We ran RPBE-D3//r2SCAN+rVV10 on AlMe2Cl adsorbed on hydroxylated monoclinic ZrO2(001), with 7.5 bridging OH per nm² (coverage 0.93 per nm², intact) (remark: not checked against measurements; counts from the monomer, though the vapour can be largely dimers) and found that its adsorption energy (negative if bound) is -1.71 eV. We ran transition-state theory on ωB97M-V//r2SCAN+rVV10 on HfCl4 adsorbed on a full inhibitor layer of 3-hexyne (bound by hexyne + H* → C6H11*; 2.5 per nm²) on amorphous HfO2 with 6.7 OH per nm² (1.19 nm² cell) (remark: not checked against measurements; one patch of a glass that a learned potential made; with estimated vibrations) and found that its Arrhenius activation energy of molecular desorption (250 °C) is 1.94 eV, its log10 of the rate constant of molecular desorption in s⁻¹ (150 °C) is -5.8, its log10 of the rate constant of molecular desorption in s⁻¹ (250 °C) is -1.4 and its log10 of the rate constant of molecular desorption in s⁻¹ (350 °C) is 1.6. When C6H6 adsorbed on a-SiO$_{2}$ (4.1 OH/nm²) (1.45 nm² cell) is calculated with transition-state theory on ωB97M-V//r2SCAN+rVV10 (remark: not checked against measurements; one patch of a glass that a learned potential made; the slab has a lower form), the Arrhenius activation energy of molecular desorption (250 °C) is 0.59 eV, the log10 of the rate constant of molecular desorption in s⁻¹ (150 °C) is 8.0, the log10 of the rate constant of molecular desorption in s⁻¹ (250 °C) is 9.4, the log10 of the rate constant of molecular desorption in s⁻¹ (350 °C) is 10.3 and the log10 of the rate constant of molecular desorption in s⁻¹ (450 °C) is 10.9. We ran ωB97X-D3(BJ) on the reactant adduct in the vapor-phase protolysis step MoF$_{5}$ + HCl → MoClF$_{4}$ + HF (doublet) and found that its Mo-F distance (bond that the reaction breaks) is 1.82 Å, its Mo-F Mayer bond order (bond that the reaction breaks) is 0.92, its H-Cl distance (bond that the reaction breaks) is 1.29 Å, its H-Cl Mayer bond order (bond that the reaction breaks) is 0.95, its Mo-Cl distance (bond that the reaction forms) is 2.74 Å and its Mo-Cl Mayer bond order (bond that the reaction forms) is 0.36. We ran rev-vdW-DF2 on SiMe3F adsorbed on Ru(0001), with a quarter layer of O in hcp hollows (2×2) (coverage 0.99 per nm², intact) and found that its shortest bond from adsorbate F to surface Ru is 2.30 Å. We ran ωB97M-V without VV10//ωB97X-D3(BJ) on gaseous SiMe2(NiPr2) (name: (diisopropylamido)dimethylsilicon) (remark: not checked against measurements) and found that its mean static electronic polarizability is 21.2 Å³. When Pca2₁ Hf$_{0.5}$Zr$_{0.5}$O$_{2}$ with 12.5% Sc on cation sites, compensated by vacancies on 3.12% of O sites ((001) film at 0% biaxial strain, one quasi-random Hf14Zr14Sc4O62 cell, single domain, axis 1 the long one and 3 along the polarization as counted from fluorite) is calculated with PBEsol (remark: not checked against measurements), the piezoelectric constant e31 is 0.42 C/m², the piezoelectric constant e32 is -1.30 C/m², the piezoelectric constant e15 is 0.07 C/m² and the piezoelectric constant e24 is 0.81 C/m². We ran r2SCAN ΔSCF on r2SCAN+rVV10 geometries on an N atom (in C2H6N; bonded to 2 C, and to Ga of the surface) of the adsorbed product of the step Ta(NMe2)5 → Ta(NMe2)4* + NMe2* on clean amorphous InGaZnO$_{4}$ surface (coverage 0.86 per nm²) (remark: not checked against measurements; one small patch, and a learned potential made the glass; the product may have lower forms) and found that its core-level N 1s binding-energy shift (relative to N bonded to 2 C and Ta in gaseous Ta(NMe2)5, the mean over its unlike such atoms) is 1.11 eV, its initial-state part of the N 1s shift (relative to N bonded to 2 C and Ta in gaseous Ta(NMe2)5, the mean over its unlike such atoms) is 1.93 eV and its final-state (screening) part of the N 1s shift (relative to N bonded to 2 C and Ta in gaseous Ta(NMe2)5, the mean over its unlike such atoms) is -0.82 eV. When a hydroxyl's O at interstitial H (charge -1; with two electrons trapped on metals) in amorphous indium gallium zinc oxide with an atomic ratio of In:Ga:Zn = 4:1:1 is calculated with HSE06 on r2SCAN geometries (remark: such values missed their lab check; a learned potential made the glass; some sites may ionize in a larger cell; some sites aren't minima in HSE06; some sites include a lasting rearrangement of the glass; most sites are probably less stable than at charge +1), the size of the quadrupole coupling C_Q of ¹⁷O (mean over the 4 sites where it's bonded to 3 In) is 5.45 MHz and the size of the quadrupole coupling C_Q of ¹⁷O (mean over the 3 sites where it's bonded to 1 In and 1 Ga) is 6.44 MHz. When a surface F atom (bonded to In of the adsorbate; 1.1 Å below the adsorbate-free surface's top heavy atom) beside reacted InMe3 (split into C2H6FIn (with F from the slab, with no bond to the surface) and CH3 (on Si)) on Si(100)-(2×1) with two F atoms per dimer, one at each end (coverage 0.85 per nm²) is calculated with r2SCAN+rVV10 (remark: other products may be lower), the bond length F-In (to the adsorbate) is 2.11 Å. When the interstitial O-O pair in Cu (Fm-3m) (108-site supercell, 4.30 Å apart, sharing no host neighbours, each O beside 6 Cu) is calculated with PBEsol on rescaled r2SCAN geometries (remark: not checked against measurements), the binding energy (positive if they attract) is 0.027 eV. When Mo (Im-3m) (in tension along [110], other stresses relaxed) is calculated with r2SCAN, the true tensile stress (at 1% tensile strain) is 2.92 GPa, the true tensile stress (at 2.5% tensile strain) is 7.35 GPa, the true tensile stress (at 5% tensile strain) is 14.2 GPa, the true tensile stress (at 7.5% tensile strain) is 20.4 GPa, the true tensile stress (at 10% tensile strain) is 25.3 GPa and the true tensile stress (at 12.5% tensile strain) is 29.2 GPa.